Crystal	Space group	Case	Functional	Density of states within about 0.4 eV of the Fermi energy [states/eV per atom]
Li₃PdGa₂Al₃	P-62m	-	r2SCAN+rVV10	0.277
HfTi₄C₅	I4/m	-	DFT (r2SCAN)	0.138
WTi₂C₂Si	P6₃/mmc	Sb replacing Si (Sb_Si), 1 in 8	HSEsol	0.344
Mg5Si3	Fmmm	Al substituting for Si (5-fold site), 1 in 12	DFT (r2SCAN)	0.315
Ta₂NbVN₄	Pmm2	P replacing N (P_N) (next to 1 Nb, 3 Ta and 2 V), 1 in 16	DFT (r2SCAN)	0.116
W2Ru5Co	Amm2	Zr substituting for W (site 1 of 2), 1 in 8	hybrid DFT (HSE06)	0.717
Sc₈SiAs₃Te₄	R-3m	neutral Si-on-Te antisite (Si_Te) (site 2 of 2), 32-atom cell	v2-sregTM	0.336
Mg₂BiO₄	I4₁/amd	neutral Bi-on-Mg antisite (Bi_Mg), 28-atom cell	hybrid DFT (HSE06)	0.182
Ti₅Ru₄Ga	P4/mmm	-	r2SCAN+rVV10	0.525
Hf₂RhAl₃	R-3m	neutral Al-on-Rh antisite (Al_Rh), 24-atom cell	HISS	0.481
Sc₈As₃PSe₄	R-3m	-	DFT (r2SCAN)	0.409
TaWMoSe₆	Cm	neutral missing Se atom (v_Se) (site 1 of 6), 27-atom cell	HSE12	0.211
Ta2Rh5Ni	Pbam	Pt substituting for Ni, 1 in 4	DFT (r2SCAN)	0.596
La₃YBi₂Sb₂	Cmmm	-	hybrid DFT (HSE06)	0.093
Ni₅InP	P4/mmm	-	SOGGA	0.415
Mg₄Pd₂Ag₃	P-3m1	-	hybrid DFT (HSE06)	0.304